First-principles data

Task: estimate the ωB97M-V//ωB97X-D3(BJ) result for the gas-phase dissociative ionization e⁻ + SbH2(NHMe) → SbH(NHMe)⁺ + H + 2 e⁻ (remark: not checked against measurements).
Answer: thermochemical threshold Eth(0 K) 9.66 eV

Task: estimate the rev-vdW-DF2 result for Sc(cyclo[CCHCHCHCH])(Me-amd)Cp adsorbed on Al/Sc-terminated Al3Sc(111) (Me-amd: N,N'-dimethylacetamidinate) (remark: this method missed its lab check).
Answer: formation energy (reference phases: Sc(s), CH4(g), NH3(g), H2(g)) 10.51 eV

Task: estimate the HSE06 on r2SCAN geometries result for a Ga atom (bonded to 4 O; 3.50 Å from the defect) at interstitial H (charge -1; as a hydroxyl; nearest metals Zn at 2.3 Å, In at 2.5 Å, In at 2.6 Å, In at 3.0 Å and Ga at 3.5 Å) in low-density amorphous InGaZnO4 (5.53 g/cm³) (remark: such values missed their lab check; a learned potential made the glass; metals trap two of the electrons, and in HSE06 such forms are almost never as stable as charge +1; includes a lasting rearrangement of the glass).
Answer: NQCC C_Q for Ga-71 -10.0 MHz

Q: What does RPBE-D3//r2SCAN+rVV10 give for HCl adsorbate on a bare m-HfO2(001) slab (coverage 0.95 per nm², reacted: split into Cl (on Hf) and H (on O), 1 Cl-H bond opened) (remark: not checked against measurements; the surface is metastable, as it has a lower form)?
A: The reactive adsorption energy E_ads vs. gas-phase adsorbate (more negative = stronger binding) is -2.48 eV.

Q: What does transition-state theory on rev-vdW-DF2//r2SCAN+rVV10 give for the reaction Si(OH)(OtBu)3 → C12H27O4Si* + H* (by O-H scission; Si(OH)(OtBu)3 = tris(tert-butoxy)(hydroxy)silane) on bare (110) face of molybdenum (1.12 nm² cell, gas at 10 Pa) (remark: this method missed its lab check on sticking probabilities; crowded by its periodic images; with estimated vibrations)?
A: The decadic logarithm of the reverse reaction rate constant, k in s⁻¹, at 250 °C is -5.0 and the lg of the reactive collision probability at the surface at 250 °C is 0.0.

Task: estimate the r2SCAN+rVV10 result for the reaction O-H* + Ru(tmm)(CO)3 → O-Ru(CO)3(tmm·H)* (Ru(tmm)(CO)3 = tricarbonyl(trimethylenemethane)ruthenium) at a full inhibitor layer of acetic acid (bound by AcOH + OH* → C2H3O2* + H2O; 3.4 per nm²) on a-SiO2 with a surface OH coverage of 4.1 per nm² (1.45 nm² cell) (remark: an unconfirmed saddle; one patch of a glass that a learned potential made; the slab has a lower form).
Answer: H–C distance between the reacting atoms in the transition state 1.36 angstrom, Ru–O distance between the reacting atoms in the transition state 3.63 angstrom, O–H distance between the reacting atoms in the transition state 1.43 angstrom and Ru–C distance between the reacting atoms in the transition state 2.37 angstrom

Task: estimate the HSE06-D3(BJ)//r2SCAN+rVV10 result for the reaction SnH3* + H* → SnH2* + H2(g) (elimination from an adsorbed fragment; the group's H leaves with the other site's H) at the two atoms of one dimer (Ge-SnH3 and Ge-H) on otherwise passivated Si(001)-(2×1):H surface (2.36 nm² cell) (remark: not checked against measurements).
Answer: reaction energy (to the separated products, at the best site found) 0.94 eV

Q: What does harmonic transition-state theory on r2SCAN+rVV10//rev-vdW-DF2 give for CH2NH2_ads → CH2NH_ads + H_ads on aluminum-terminated RuAl(100) (remark: the same calculation in rev-vdW-DF2 missed its lab check on barriers)?
A: The log10 of the forward rate constant in s⁻¹ at 200 °C is 3.2, the log10 of the forward rate constant in s⁻¹ at 300 °C is 4.9, the log10 of the forward rate constant in s⁻¹ at 400 °C is 6.1 and the log10 kb (s⁻¹ per site, unit coverages) at 300 °C is 8.6.

Task: estimate the r2SCAN-D4//PBE0-D3(BJ) result for the gas-phase reaction MoO2Cl2(NCMe) → MoO2Cl2 + MeCN (NCMe: acetonitrile) (remark: this method missed its lab check).
Answer: BDE at 298 K 32.5 kJ mol⁻¹

Task: estimate the binary-encounter-Bethe (BEB) theory on Hartree-Fock orbitals with an ωB97M-V threshold result for gaseous CoF2(NH2) (name: amidodifluorocobalt) (remark: not checked against measurements; Hartree-Fock's electronic state may differ from DFT's).
Answer: maximum total ionisation cross section by electron impact 6.80 Å² and peak position of the electron-impact ionization cross section 109 eV

Task: estimate the r2SCAN+rVV10 result for the reaction Si-H* + BCl3 → Si-BCl2* + HCl (ligand exchange on a hydrogen-ended surface) on hydrogen-terminated Si(111) surface with one H atom bonded to each topmost Si (1.15 nm² cell) (remark: its k-points omit Γ, so the gap may be too wide).
Answer: vacuum-aligned highest occupied eigenvalue of the initial slab -5.05 eV, E_LUMO of the slab vs. vacuum (before the step) -3.62 eV and energy of the slab's highest occupied state with respect to vacuum after reaction and desorption of any gaseous byproduct -5.16 eV

Q: What does r2SCAN + spin-orbit coupling + Boltzmann transport with a constant mean free path give for Ca5Ge3 (space group I4/mcm) (r2SCAN structure) (remark: not checked against measurements; the structure isn't fully relaxed; its Fermi surface is small, so slight doping could change this greatly)?
A: The three-axis-averaged transverse orbital Δρ/ρ(0) at Bℓ = 100 T nm (ℓ the mean free path) is 2.3 %, the three-axis-averaged transverse orbital Δρ/ρ(0) at Bℓ = 1000 T nm (ℓ the mean free path) is 110 %, the longitudinal orbital MR ratio [ρ(B) − ρ(0)]/ρ(0) at Bℓ = 100 T nm, three-axis mean is 0.46 % and the longitudinal orbital MR ratio [ρ(B) − ρ(0)]/ρ(0) at Bℓ = 1000 T nm, three-axis mean is 6.7 %.

Task: estimate the transition-state theory on optB88-vdW//r2SCAN+rVV10 result for the reaction HfCp(NMe2)3 → Hf(C5H5)(NMe2)2* + NMe2* (HfCp(NMe2)3 = (cyclopentadienyl)tris(dimethylamido)hafnium) at a full inhibitor layer of 3-hexyne (bound by hexyne → C6H9* + ½ H2; 3.4 per nm²) on bare (110) face of tungsten (1.48 nm² cell, gas at 10 Pa) (remark: not checked against measurements; from a constrained structure, not a true saddle; the inhibitors move aside, over an unknown barrier; with estimated vibrations).
Answer: log10 of the first-order rate constant for reaction of the adsorbed species, in s⁻¹, at 250 °C -38.9

Q: What does CCSD(T)//ωB97X-D3(BJ) give for gaseous FeI2(CO) (name: carbonyldiiodoiron) (remark: not checked against measurements; probably a little low, as the bonds to iodine come out too short)?
A: The vertical electron affinity (VEA) is 2.03 eV and the vertical detachment energy of the anion is 3.24 eV.

Q: What does PBE0-D3(BJ)/SMD//B3LYP-D4 with 12 explicit outer waters give for the dissociation step [In(OH)2(H2O)4]⁺ = [In(OH)3(H2O)3] + H⁺ (aqueous) (remark: the same calculation in ωB97M-V/SMD missed its lab check; the method's mean absolute error on like measurements is 2.2 log units)?
A: The dissociation constant (pKa, 25 °C) is 6.6.

Task: estimate the B2GP-PLYP-D3(BJ)//ωB97X-D3(BJ) result for the dissociative attachment process e + CrO3 → O + CrO2⁻ in the gas phase (remark: not checked against measurements; the double hybrid and the other functionals disagree).
Answer: thermochemical threshold Eth(0 K) 3.67 eV

Q: What does r2SCAN-D4/SMD//B3LYP-D4 give for the HF-promoted aqueous-phase hydrolysis of the Ge-Si linkage in the GeH2(SiH3)-SiH3 cluster representing SiGe (3 further explicit waters, etchant at 1 mol/L, direct path with no adduct) (remark: this method missed its lab check; the change with temperature is unreliable; ωB97M-V's barriers for Ge and SiGe are far above those from measured etch rates)?
A: The log10 of the pseudo-first-order Eyring rate constant per bond in s⁻¹ at 80 °C and 1 mol/L etchant is -14.7.

Task: estimate the PBE0-D3(BJ)/SMD//B3LYP-D4 with 12 explicit outer waters result for the aqueous equilibrium [Fe(H3SiO4)(H2O)5]²⁺ + H3SiO4⁻ ⇌ [Fe(H3SiO4)2(H2O)4]⁺ + H2O (ligand, in any protonation state: silicate) (remark: the same calculation in ωB97M-V/SMD missed its lab check; the method's mean absolute error on like measurements is 2.2 log units).
Answer: log10 of the complex formation constant at 25 °C 4.6

Q: What does harmonic transition-state theory on rev-vdW-DF2 give for the reaction Al(CH3)2Cl* → Al(CH3)Cl* + CH3* on Al/Co-terminated CoAl(110) precovered with 1.9 (EtCp) per nm² (1.6 nm² cell) (remark: this method missed its lab check on clean surfaces' barriers; the program warned about an electronic state; it may split as it lands; may be too fast, as any rise to the separated fragments isn't counted)?
A: The log10 of the forward rate constant in s⁻¹ at 200 °C is 8.2, the log10 of the forward rate constant in s⁻¹ at 300 °C is 8.8 and the log10 of the forward rate constant in s⁻¹ at 400 °C is 9.2.

Q: What does r2SCAN give for an O atom (bonded to 2 In and 1 Zn; 3.74 Å from the defect) at interstitial H (charge +1; as a hydroxyl; nearest metals Zn at 2.3 Å, In at 2.6 Å, In at 2.7 Å, In at 2.9 Å and In at 2.9 Å) in a-InGaZnO (In:Ga:Zn = 2:1:1) (remark: not checked against measurements; a learned potential made the glass; without the cell's charged background, about 0.2 eV higher per unit of positive charge; with the core hole its sign may differ)?
A: The initial-state O 1s core-level binding energy shift relative to the O average in the defect-free film is -0.29 eV and the initial-state O 1s core-level shift (CLS) from the same atom's binding energy in the pristine structure is 0.04 eV.

Q: What does HSE06 give for O incorporated on the F sublattice in cubic calcium difluoride?
A: The nearest-neighbour O–F distance, charge state +2 is 1.37 angstrom, the displacement of O from the lattice site in charge state +2 is 0.22 angstrom, the nearest-neighbour O–F distance, charge state +1 is 1.48 angstrom, the displacement of O from the lattice site in charge state +1 is 0.49 angstrom, the nearest-neighbour O–Ca distance, charge state 0 is 2.37 angstrom and the displacement of O from the lattice site in charge state 0 is 0.00 angstrom.

Q: What does RPBE//PBE0-D3(BJ) give for the gas-phase reaction Ru(CH2CHCH2)2(cod) → RuH(CH2CHCH2)(cod) + CH2CCH2 (cod: 1,5-cyclooctadiene) (remark: not checked against measurements)?
A: The 298 K enthalpy of reaction is 135.3 kJ mol⁻¹.

Q: What does RPBE//rev-vdW-DF2 give for H loss from cyclo[CCH2CH2CHCHCH2CH2CH]* to the surface, giving cyclo[CCCH2CH2CHCHCH2CH2]* + H*, on Ru(0001) (remark: not checked against measurements)?
A: The reaction energy with each species adsorbed separately is -0.55 eV.

Task: estimate the ωB97M-V//ωB97X-D3(BJ) result for the reaction AsO2(OH)(g) + e⁻ → AsO2⁻(g) + OH(g) (remark: not checked against measurements).
Answer: thermochemical threshold Eth(0 K) -0.42 eV